bare, unpassivated (-111) surface of the monoclinic polymorph of HfO2, Cl atom (in Cl4Nb; bonded to Nb) of reacted NbCl5 (split into Cl4Nb (on Hf and O) and Cl (on Hf)), adsorbate coverage of 0.76 per nm²; HSE06 ΔSCF on r2SCAN+rVV10 geometries (remark: not checked against measurements; other products may be lower); Cl 2p3/2 core-electron binding-energy shift relative to molecular NbCl5 in the gas phase, Cl bound to Nb, mean over 5 atoms: -1.71 eV
surface reaction Hf(NH2)F3* + H* ⟶ Hf(NH2)F2* + HF* on the Hf/N-terminated HfN(100) slab; harmonic transition-state theory on rev-vdW-DF2 (remark: this method missed its lab check on barriers; a lower path, on which other bonds change too, may exist; freeing the products takes more than this barrier; a much lower path may exist; the saddle is mainly another motion than the bond's breaking; a reactant or product has no intact minimum); log10 of the site-normalized forward rate constant in s⁻¹ at unit coverages, 200 °C: -19.7; log10 of the site-normalized forward rate constant in s⁻¹ at unit coverages, 300 °C: -13.7; log10 of the site-normalized forward rate constant in s⁻¹ at unit coverages, 400 °C: -9.6